Calculated properties

hybrid DFT (HSE06) gives the Mo$_\text{Al}$ defect in sapphire (Al$_2$O$_3$) (charge +1, spin 1, about C1 symmetry, nucleus: Al with 6 O at 1.85 to 1.97 Å, 3.27 Å from the atom with the most spin) a quadrupole coupling eQVzz/h of ²⁷Al of 1.56 MHz, a field-gradient asymmetry η of 0.51, a net spin on the atom (in its Voronoi cell) of 0.004 electrons, a net s spin on the atom (in its PAW sphere) of 0.001 electrons, a net p spin on the atom (in its PAW sphere) of 0.002 electrons and a net d spin on the atom (in its PAW sphere) of 0.001 electrons.